Calculated properties

When W on Hf's site next to Y on Hf's site in monoclinic HfO2 (P21/c) (charge 0, spin 1/2, about C1 symmetry, nucleus: Hf with 7 O at 2.04 to 2.33 Å, 3.42 Å from the atom with the most spin) is calculated with PBEsol on HSE06 geometries, the Voronoi spin population of the atom is 0.013 electrons.

When an F atom (bonded to P; one of 3 alike) of intact adsorbed PF3 on clean Cu(111) surface (adsorbate coverage of 1.14 per nm²) is calculated with PBEsol ΔSCF on r2SCAN+rVV10 geometries (remark: its lab check passed, but had no case like this), the EB(F 1s) (EF = 0, calibrated to one experimental line) is 687.00 eV.

When an O atom (of a hydroxyl; neighbours Zn at 1.96 Å (which has 3 O), In at 2.12 Å (6 O); H at 0.984 Å; 0.98 Å from the defect) at interstitial H (charge -1; as a hydroxyl; nearest metals Zn at 2.3 Å, Zn at 2.3 Å, Zn at 2.6 Å, Zn at 2.7 Å and In at 2.8 Å) in amorphous multicomponent oxide with In, Ga and Zn cations in a mole ratio of 1:3:6 is calculated with LAK ΔSCF on r2SCAN geometries (remark: a learned potential made the glass; metals trap two of the electrons, and in HSE06 such forms are almost never as stable as charge +1; without the cell's charged background, about 0.2 eV higher per unit of positive charge), the O 1s core-level binding energy shift relative to the O average in the defect-free film is 0.48 eV.

We ran r2SCAN on heavily Be-doped InAlP₂ (P-4m2) with 6.25% substitution on the Al sublattice (6.8×10²⁰ cm⁻³) (chemically ordered alloy, periodic neutral impurities, r2SCAN lattice of the undoped host, spin-orbit coupling neglected) (remark: not checked against measurements) and found that its hole Fermi energy measured down from the top of the valence band is 0.211 eV and its depth of the Fermi level below the CBM is 2.120 eV.

When the reaction Cu(hfac)(cod)* → Cu(cod)* + hfac* on Al/Cu-terminated θ-CuAl2(101) (cod: 1,5-cyclooctadiene, hfac: hexafluoroacetylacetonate) is calculated with optB88-vdW//rev-vdW-DF2 (remark: the same calculation in rev-vdW-DF2 missed its lab check; it probably has a faster way to split), the intrinsic activation energy of the surface step, from the adsorbed reactant is 0.30 eV and the transition-state energy relative to the gas-phase reactant is -2.39 eV.

When an O atom (bonded to 3 Ga; 2.94 Å from the defect) at an O vacancy (charge +2; the missing O was bonded to 3 Ga; nearest metals Ga at 1.8 Å, Ga at 2.1 Å, Ga at 2.4 Å, Ga at 2.8 Å and Ga at 3.3 Å) in amorphous Ga₂O₃ is calculated with r2SCAN (remark: not checked against measurements; a learned potential made the glass; the structure isn't a minimum in HSE06; includes a lasting rearrangement of the glass; without the cell's charged background, about 0.2 eV higher per unit of positive charge; with the core hole its sign may differ), the O 1s XPS binding energy shift (initial-state approximation) referenced to the mean of all O sites in the defect-free film is -0.38 eV and the initial-state ΔBE(O 1s) vs. the same atom without the defect is 0.10 eV.

We ran r2SCAN+rVV10 + transition-state theory with a kT/h prefactor on a Si dangling bond (backed by two Si and one Ge, a centre of the Pb family) near the interface of SiO₂ on Si₀.₇₅Ge₀.₂₅(001) coherently strained to Si (0.9 Å into the Si0.75Ge0.25 from interface 1, total charge 0, reaction: Si-H + H2S → Si-SH + H2) (remark: one path at one site in one model; the reactants have a lower arrangement; not checked against measurements) and found that its log10 of the ZPE-corrected forward rate constant in s⁻¹ at 125 °C is -0.3 and its log10 of the ZPE-corrected forward rate constant in s⁻¹ at 400 °C is 5.3.

We ran r2SCAN+rVV10 on a Pbcn GeO₂ (100) slab model (α-PbO₂ prototype, 6 cation layers, no substrate) (indexed in a 4.3 × 5.3 × 4.8 Å basis, double-sided HF adsorption, 1 per side per 25 Å² cell) (remark: not checked against measurements) and found that its surface stress along the 4.77 Å cell edge (tensile positive) is -3.35 N/m, its τ⊥ (surface stress normal to the 4.77 Å cell edge, tension positive) is -0.96 N/m and its absolute off-diagonal component of the surface stress tensor, with one axis along the 4.77 Å cell edge is 0.00 N/m.

We ran transition-state theory on rev-vdW-DF2//r2SCAN+rVV10 on the reaction TiCl3* → TiCl2* + Cl* (further dissociation; following TiCl4 → TiCl3* + Cl*; the grafted Ti is bonded to two Ge of the surface) on clean buckled-dimer Ge(100)-p(2×2) (1.28 nm² supercell) (remark: not checked against measurements; a spin crossing wasn't calculated) and found that its log₁₀ of the first-order rate constant for barrier crossing at 100 °C, in s⁻¹ is -9.3, its log₁₀ of the first-order rate constant for barrier crossing at 200 °C, in s⁻¹ is -4.8, its log₁₀ of the first-order rate constant for barrier crossing at 300 °C, in s⁻¹ is -1.8 and its log₁₀ of the first-order rate constant for barrier crossing at 400 °C, in s⁻¹ is 0.3.

When an Os(Zr) center in monoclinic zirconia (P2₁/c, no. 14) (charge 0, spin 1, about C1 symmetry, nucleus: Zr with 7 O at 2.06 to 2.33 Å, 3.36 Å from the atom with the most spin) is calculated with HSE06 (remark: hardly checked against measurements for such a metal; the isotropic part is numerically unsure by about 3 MHz; the isotropic part lacks core polarization), the zirconium-91 principal hyperfine coupling (smallest in magnitude) is -7.64 MHz, the zirconium-91 principal hyperfine coupling (intermediate in magnitude) is -8.08 MHz and the zirconium-91 principal hyperfine coupling (largest in magnitude) is -9.99 MHz.

We ran binary-encounter-Bethe (BEB) theory on G0W0 levels//ωB97X-D3(BJ) on gaseous SeH (name: selenium monohydride) (remark: this method missed its lab check) and found that its peak electron-impact TICS is 4.94 Å².

We ran DD-RSH-CAM on Sr on Ge's site in α-GeSe (Pnma) and found that its sole stable charge state is 0.00 e.

When the reaction AlCl3(g) + H* → AlCl2* + HCl(g) (exchange with a surface group; the molecule's Cl atom bonds to the surface group's H atom, and the rest of the molecule stays on the surface) at a surface N atom on AlN (0001̄) surface, H-covered (one top atom in four left bare, the rest capped with H, 1.00 nm² cell) is calculated with rev-vdW-DF2//r2SCAN+rVV10 (remark: not checked against measurements), the ΔE from infinitely separated reactants to infinitely separated products is -0.53 eV.

We ran r2SCAN+rVV10 on rev-vdW-DF2 geometries on an ordered monolayer of the carboxylic acid C5H10O2 (R-COOH → RCOO* + ½ H2, R = butyl) on bare Al(111) surface (2-molecule cell, 4.15 molecules/nm²) (remark: this kind of calculation missed its lab check; such changes were mostly too negative; a thicker slab binds a little more weakly) and found that its work function shift ΔΦ on coating is -1.77 eV.

We ran r2SCAN + Landauer transport on Mn solute at the hcp Ru (213̄1) twin boundary (solute in place of Ru, solute density per area 1.07 nm⁻²) (remark: this method missed its lab check on pure metals' clean boundaries; what a magnetic solute adds depends strongly on the functional; may not be converged) and found that its RA_doped − RA_clean is 0.036 fΩ m², its specific resistance is 0.803 fΩ m², its average electron reflection coefficient is 54.9 % and its specific Landauer conductance (per unit area) is 0.6840 ×10¹⁵ S/m².

When the band of the symmetric C-H stretch of CH2 bonded to C and Zn (mixed with the antisymmetric C-H stretch of CH3 bonded to C; one mode per cell) at the reacting site after the step ZnEt2 → ZnEt* + Et* on clean Rh(111) surface (1.0 nm² surface cell) is calculated with rev-vdW-DF2 (remark: the product may have lower forms), the average bond length for the stretching mode is 1.103 Å.

When the etch step O2(g) → 2 O (each on 3 Ti) (O2 breaking its O-O bond) on adsorbate-free TiN(111) ending in a top layer of Ti (0.93 nm² supercell) is calculated with r2SCAN+rVV10 (remark: not checked against measurements; no saddle was found; r2SCAN+rVV10's magnetism here may be an artefact), the activation energy referenced to the starting configuration of the path is 0.00 eV.

We ran r2SCAN+rVV10 on an O vacancy near the interface of amorphous SiO2 on β-Ga2O3(-201) (0.4 Å into the amorphous SiO2 from interface 1, total charge 0, reaction: the O vacancy + H2 → 2 H on its cations) (remark: one path at one site in one model; not checked against measurements) and found that its formation energy of the initial state from the neutral site and gas-phase H₂ is 0.22 eV, its apparent reaction barrier measured from the isolated neutral site and gaseous H₂ is 0.67 eV and its energy of the final state with respect to the neutral site plus free H₂ is -2.28 eV.

When the reaction Mo(acac)3* → Mo(acac)2* + acac* on Mo(110) precovered with 1.1 acac per nm² (1.75 nm² cell, acac: acetylacetonate) is calculated with harmonic transition-state theory on RPBE//rev-vdW-DF2 (remark: the barrier may be far too high, as the path may not begin at the reactant's lowest pose; the layer rearranges into a higher form than its reference, and a lower one may exist; close to its periodic image, so may depend on the cell's size; the search may have missed a lower arrangement of the layer; no saddle, and the path may rise further; may be too fast, as any rise to the separated fragments isn't counted), the log10 γ (reaction probability per gas-phase collision with the surface, no blocking by the layer, 300 °C) is -11.0.

When a Ga atom (with a share of the trapped electrons; neighbours O at 1.91, 2.09, 2.18 and 2.27 Å; nearest metal Zn at 2.58 Å; 1.52 Å from the defect) at an O vacancy with one H 2.4 Å away (charge -1; as H on metal; the missing O was bonded to 2 Ga and 1 Zn; the metals nearest to the vacant site are Ga at 1.5 Å, Zn at 1.7 Å, Ga at 2.1 Å, Ga at 2.6 Å and Ga at 2.9 Å) in amorphous Ga-Zn-O with Ga:Zn = 5:1 is calculated with LAK on r2SCAN geometries (remark: such values missed their lab check; a learned potential made the glass; metals trap two of the electrons), the ⁷¹Ga NMR quadrupolar coupling parameter C_Q is -24.7 MHz and the asymmetry parameter of the nuclear quadrupole interaction is 0.66.

We ran r2SCAN on Ag at the Mo(110)/bcc Ta(110) coincidence interface (Γ = 1/0.63 atoms/nm², 9:8 interface supercell, twisted by 19.5°, Ta lattice strained 1.1% and 1.1%) (remark: not checked against measurements; an idealized interface, with no sites tried inside the Ta; an atom of the conductor has entered the other material) and found that its E_seg at the most favorable segregation site, relative to a substitutional site in bulk Mo (negative if bound) is -0.60 eV.

We ran rev-vdW-DF2//r2SCAN+rVV10 on the reaction H(g) + SiH2Cl* → SiH2* + HCl(g) (abstraction by a radical) at a surface C atom on otherwise H-terminated diamond (110) surface (neighbouring C atom carrying H, lateral cell area 1.07 nm²) (remark: r2SCAN+rVV10 missed its lab check on barriers) and found that its activation barrier from the adsorbed state is 0.24 eV, its ΔE‡ measured from the infinitely separated reactants is 0.13 eV, its Ea,rev (from adsorbed products) is 0.47 eV and its maximum uphill energy along the full pathway through desorption, from any state to any later one is 0.24 eV.

When polar orthorhombic (Pca21) ZrO2 with Sn on 6.25% of the cation sites (clamped to the polar phase's (001) plane at +2% biaxial strain, in its own lowest orientation, one quasi-random Zr30Sn2O64 cell) is calculated with r2SCAN+rVV10, the unit-cell volume per cation site is 34.73 Å3 and the mean in-plane stress (tensile positive) is 5.2 GPa.

We ran PBEsol on HSE06 geometries on Hf(Si)-Zr(Si) in α-quartz silica (charge -1, spin 1/2, about C1 symmetry, nucleus: Zr with 4 O at 1.97 to 2.00 Å, part of the defect and with the most spin) (remark: not checked against measurements; a lower, rearranged state exists; the sign means little, as η is near 1) and found that its quadrupole interaction constant eQV_zz/h for zirconium-91 is 54.5 MHz.

We ran HSE06+rVV10 on r2SCAN+rVV10 geometries on single Cd atom on S-deficient freestanding monolayer 1T-PtS₂, one S atom removed from the top surface (remark: the same calculation in r2SCAN+rVV10 missed its lab check) and found that its binding energy at the most stable site, relative to the free atom (positive = bound) is 1.35 eV, its relative energy of the permeation transition state (reference: isolated atom) is 1.11 eV, its most favourable site energy, adatom on the perfect sheet taken as zero is -1.13 eV and its transition-state energy for passing through the sheet, relative to an adatom on the pristine sheet is 1.34 eV.

We ran rev-vdW-DF2 on Cl loss from SiH₂Cl₂* to give SiH₂Cl* and Cl* on the Si-terminated (101̄2) facet of NbSi₂ already carrying 16.3 F adatoms per nm² (supercell area of 1.53 nm²) (remark: the layer has a lower arrangement that the search missed; the barrier may be far too high, as the path may not begin at the reactant's lowest pose; the surface itself rearranges; counts from the reactant's rearranged layer; the top may be too high, as its layer is in a higher form than the reactant's; may include a further rebuilding of the surface) and found that its length of the breaking Cl-Si bond in the transition state is 2.41 Å, its magnitude of the imaginary vibrational wavenumber at the saddle point, slab kept rigid is 216 cm-1, its total net Bader charge of the adsorbed species in the TS geometry is 0.02 e and its ZPE difference between transition state and initial state is -0.02 eV.

When a C atom (bonded to H and 2 C, and to Si of the surface; one of 2 alike) of intact adsorbed aniline on bare Si(111), with adatoms and rest atoms (2×2) (adsorbate coverage of 0.65 per nm²) is calculated with PBEsol ΔSCF on r2SCAN+rVV10 geometries (remark: the real surface's full reconstruction is left out), the C 1s binding energy (referenced to the vacuum level of the adsorbate-free surface, calibrated to one measured line) is 289.20 eV.

When a neutral Pb atom on Si's site in strained Si(001)-2x1:H (+3.0% in-plane, negative for compression) (2.51 nm² supercell) is calculated with rev-vdW-DF2//r2SCAN+rVV10 (remark: r2SCAN+rVV10 missed its lab check), the segregation energy from layer 9 to layer 6, negative if favorable is -0.02 eV.

When C-doped BP (F-43m, 3.12% of P sites substituted, 1.3×10²¹ cm⁻³) (neutral dopants in a periodic supercell, undoped r2SCAN lattice parameters, without SOC) is calculated with HSE06 on r2SCAN geometries (remark: not checked against measurements), the rigid-band EV − EF of the undoped host at the same hole density is 0.357 eV and the density of states at the Fermi energy for a rigid-band model of the pristine host with equal hole density is 5.8e+21 per eV per cm³.

We ran RPBE//r2SCAN+rVV10 on the ligand transfer O* + MoF6 → O-MoF5* + F*, which hands F to a top Mg atom (originally bonded to 5 O) on pristine MgO(100) surface (1.41 nm² supercell) (remark: not checked against measurements; a higher saddle may lie on the way; a lower path may exist; includes a rearrangement of the surface; its electronic state is in doubt; the path was followed in a higher electronic state) and found that its Ea,rev is 0.22 eV.

We ran r2SCAN+rVV10 on O₂ on an initially clean (110) surface of GaSb (associative (non-dissociative) adsorption at 0.63 nm⁻²) (remark: this method missed its lab check; a bond of the surface opens) and found that its electronic adsorption energy ΔE_ads, exothermic negative is -1.45 eV.

When P on Si's site near the interface of HfO2 on Si(001) (0.4 Å into the Si from interface 1, the upper (001) face of Si against HfO2) is calculated with HISS (remark: one site in one model; includes a wider rearrangement of the stack; the same calculation in HSE06 missed its lab check), the +1/-1 trap level above the silicon valence band edge is 1.30 eV.